| Crystal | Symmetry | Method | Shear elastic modulus [GPa] | Modulus of elasticity [GPa] |
|---|---|---|---|---|
| Ba1 Hg1 S2 | #140 | r²SCAN+rVV10 | 19 | 49 |
| Al2 I3 Li4 Sb1 Te2 | #115 | r²SCAN+rVV10 | 11 | 28 |
| Pt7 Rh9 Ta4 | #123 | DFT (r2SCAN) | 131 | 341 |
| C8 Cs1 Te1 | #2 | r²SCAN+rVV10 | 43 | 105 |